According to PBE, TaMnH [Amm2] has a calculated E_gap of 0.00 eV.